Simulation summary

## 4H-silicon carbide [P63mc], P(C)–v(C), 4H polytype, charge +1, on the C site with 4 Si at 1.89 Å and the C site with 4 Si at 1.88 to 1.90 Å, atom: P with 4 Si at 2.15 to 2.25 Å, part of the defect
r2SCAN results
QTAIM atomic charge of P in the ground state: -1.93 e

## polar orthorhombic ZrO2 with Ce substituting for 6.25% of the cations, on a (111) polar-phase template at 0% epitaxial strain, in its own energetically favored orientation, one Zr30Ce2O64 quasirandom configuration
LDA results
remark: not checked against measurements
energy difference from the polar Pca2_1 film, E − E_film(Pca2_1): 0.0 meV per formula unit

## silicon [Fd-3m], ordered alloy with Bi on 1 of 16 Si sites, neutral Si15Bi supercell, space group F-43m, (111)[11-2] shear, all other stress components relaxed
r2SCAN results
interatomic distance of the most elongated Si-Bi neighbor pair at 0% applied shear strain: 2.620 Å
interatomic distance of the most elongated Si-Bi neighbor pair at 1.4% applied shear strain: 2.622 Å
interatomic distance of the most elongated Si-Bi neighbor pair at 3.5% applied shear strain: 2.626 Å
interatomic distance of the most elongated Si-Bi neighbor pair at 7% applied shear strain: 2.630 Å
interatomic distance of the most elongated Si-Bi neighbor pair at 10.5% applied shear strain: 2.633 Å
interatomic distance of the most elongated Si-Bi neighbor pair at 14% applied shear strain: 2.638 Å

## bare (-111) surface of the monoclinic polymorph of HfO2, ordered monolayer of the phosphonic acid C11H26NO3P (R-PO(OH)2 → RPO3H* + H*, R = 11-aminoundecyl, H* on a surface anion)
rev-vdW-DF2 results
remark: this kind of calculation missed its lab check; at one density or more, a proton has passed between the heads, so the equation gives their average form; at one density or more, protons moved, so the layer isn't quite the equation's product
coverage Γ with the lowest energy per adsorbed molecule (2.29 or 4.58): 2.29 molecules/nm²

## adsorbate-free Co (0001) facet, surface Co atom (bonded to 9 Co, and to O and C of the adsorbate; 0.1 Å above the adsorbate-free surface's top heavy atom; one of 2 alike) beside the adsorbed product of the step Ru(dmbd)(CO)3 → Ru(dmbd)(CO)2* + CO* (dmbd = 2,3-dimethylbutadiene), surface concentration Γ = 1.19 nm⁻²
r²SCAN+rVV10 results
remark: the product may have lower forms
shortest Co-Co bond distance: 2.41 Å
longest Co–Co bond length: 2.51 Å
Co–O bond length to the adsorbate: 2.12 Å
Co–C bond length to the adsorbate: 2.15 Å

## splitting of a free SiH2ClI molecule into neutral SiH2Cl and I fragments
CCSD(T)//ωB97X-D3(BJ) results
remark: not checked against measurements
0 K bond dissociation energy: 3.12 eV

## aqueous cleavage of the B-O bond of [B(OH)2F-OSiH3]⁻ (a cluster model of borosilicate glass) by water (helped by H3PO4), 3 additional explicit water molecules, 1 M etchant, dissociative pathway
ωB97M-V/C-PCM//B3LYP-D4 results
remark: this method missed its lab check
reactant-complex free energy at 25 °C, referenced to the free reactants: -7.8 kJ mol⁻¹
Gibbs energy of the first transition state relative to the separated reactants (B-O breaks, 25 °C): 15.9 kJ/mol
ΔG of INT relative to isolated reactants at 25 °C (bond broken, vacated site empty): -12.0 kJ mol⁻¹
Gibbs energy at 25 °C of the second transition state, where the boron–oxygen bond forms, referenced to infinitely separated reactants: 15.1 kJ mol⁻¹
G_rel of the product complex (25 °C, reference: infinitely separated reactants): 5.4 kJ mol⁻¹

## amorphous oxide with a metal composition of In:Ga:Zn = 1:3:2, O atom (bonded to 1 In, 1 Ga and 1 Zn; 2.99 Å from the defect) at interstitial H (charge -1; as a hydroxyl; nearest metals Zn at 2.6 Å, Ga at 2.6 Å, Ga at 2.7 Å, In at 3.3 Å and In at 3.3 Å)
r2SCAN results
remark: such values missed their lab check; a learned potential made the glass; metals trap two of the electrons, and in HSE06 such forms are almost never as stable as charge +1
¹⁷O C_Q: 4.26 MHz
ηQ: 0.35

## gaseous CdI2⁺, doublet, cation of: cadmium diiodide
ωB97X-D3(BJ) results
minimum Cd–I distance between central atom and ligand: 2.514 Å
longest Cd(center)–I(ligand) distance: 2.719 Å
θ(I–Cd–I): 180 degrees

## reaction Me-amd* → CH3NC(CH3)NCH2* + H* on Ni-terminated δ-Ni2Si(100) (axes b < a < c), Me-amd: N,N'-dimethylacetamidinate
optB88-vdW//rev-vdW-DF2 results
remark: the same calculation in rev-vdW-DF2 missed its lab check
Ea from the adsorbed reactant: 0.96 eV

## tungsten disilicide [I4/mmm], cleavage on the (112) plane, C11b phase
r2SCAN results
remark: this method missed its lab check; leaves out plastic flow and lattice trapping
minimum Griffith mode-I fracture toughness over crack-front directions: 1.57 MPa m^0.5
Griffith K_Ic for the toughest crack-front direction: 1.62 MPa m^0.5

## Cu3 supported on (2×1)-reconstructed Si0.5Ge0.5(100) with a single H bonded to each atom of every surface dimer, best structure from the search, no reaction with the substrate
r²SCAN+rVV10 results
remark: this method missed its lab check; an atom lies within the surface; includes the cost of raising sunken adatoms to the surface; rests on an intact structure that is metastable against reacting with the surface; the flat form isn't level
energy gain per atom on clustering of isolated adatoms (positive if clustering is favourable): 0.50 eV
ΔE for detaching one adatom to infinite separation on the surface: 0.70 eV

## InGaZnO4 in the amorphous state, O atom (neighbours Zn at 1.86 Å (which has 4 O), Ga at 2.03 Å (6 O), Zn at 2.11 Å (5 O), In at 2.24 Å (6 O)), melt-quench model no. 7, without defects, 1 eV smearing, energy calibration from the experimental ZnO peak position
r²SCAN with half a core hole results
remark: such values missed their lab check; a learned potential made the glass
O K-edge absorption onset at a cross section of 0.25 Mb: 532.12 eV
centroid energy of the O K-edge absorption spectrum between 528 and 548 eV: 538.88 eV
energy position of peak 1 of 4 in the O K-edge X-ray absorption near-edge structure: 534.7 eV
photon energy of O K-edge absorption peak 2 of 4: 538.0 eV
energy of the 3rd of 4 absorption maxima at the oxygen K edge: 539.6 eV
position of the 4th of 4 absorption peaks at the O K edge: 547.3 eV

## α-alumina [R-3c], C(Al)–C(O), charge -1, C1 symmetry, local vibrational mode: the 3rd highest of 3
PBEsol at r²SCAN's lattice results
remark: its lab check passed, but had no case like this; may lie within the host's longitudinal optical band
ν_harm: 905 cm⁻¹

## gas-phase protolysis WH2Cp2 + HCl → WHCp2Cl + H2
PW6B95-D3(BJ)//ωB97X-D3(BJ) results
remark: the same calculation in ωB97M-V missed its lab check on activation energies
enthalpy barrier at 298 K with respect to the free reactants on the singlet potential energy surface: 104.5 kJ mol⁻¹

## a-Ta2O5 with an OH site density of 4.7 sites/nm², reaction O-H* + HfCl4 → O-HfCl3* + HCl at a full inhibitor layer of acetylacetone (enol) (bound by Hacac + OH* → C5H7O2* + H2O; 3.1 per nm²), less one molecule per cell,, 1.27 nm² supercell
optB88-vdW//r²SCAN+rVV10 results
remark: not checked against measurements; one patch of a glass that a learned potential made; the slab has a lower form
final-state energy with products adsorbed, relative to reactants at infinite separation: -1.86 eV
ΔEr for non-interacting reactants going to non-interacting products: -1.49 eV